{"formula": "NiZrSi2", "sg": "Pmn21", "case": "(100) surface, slab thickness = 3.8 Å", "xc": "PBEsol", "surface energy [J/m²]": 1.71}
{"formula": "TaMo3Se8", "sg": "Cm", "case": "sheet, 1 layer", "xc": "r²SCAN+D3(BJ)", "mean distance to the nearest neighbour [Å]": 2.534, "height between the outermost atoms [Å]": 3.338, "lattice constant a [Å]": 3.354, "lattice constant b [Å]": 11.61}
{"formula": "MoSSe", "sg": "P3m1", "case": "ultrathin sheet, number of layers: 5", "xc": "LDA", "remark": "doubtful: the gap is so narrow that the bands may be crossed or inverted", "computed smallest direct gap [eV]": 0.713}
{"formula": "ordered Zr0.5Ti0.5NbB4", "sg": "Cmmm", "xc": "PBE", "density of states within about 0.4 eV of the Fermi level [states/eV per atom]": 0.262, "energy of mixing from ZrNb3B8 and ZrTi3B8 in the P6/mmm structure [meV/atom]": -8.964}
{"formula": "ordered Sn0.25Si0.75", "sg": "R3", "case": "Ga-for-Sn substitution (site 3 of 3), 1 of 6 replaced", "xc": "PBE", "substitution energy [eV]": 0.01}
{"formula": "CdNiCoGe", "sg": "P4mm", "xc": "MACE-MPA-0 (machine-learned potential)", "lowest optical phonon at the zone centre (negative if imaginary) [cm⁻¹]": 83.55}
{"formula": "BiSb", "sg": "R3m", "case": "(11-20) surface, slab thickness = 4.5 Å", "xc": "HSE06@PBE", "remark": "doubtful: the step to a band edge, which was taken from another method's bands, may not hold here", "electron affinity [eV]": 4.13}
{"formula": "InBr3", "sg": "C2/m", "case": "sheet, 1 layer", "xc": "r²SCAN+D3(BJ)", "cleavage energy [J/m²]": 0.18}